1. CuAsSe4 (C2/m): PBEsol shortest distance from Cu to another atom 2.495 Å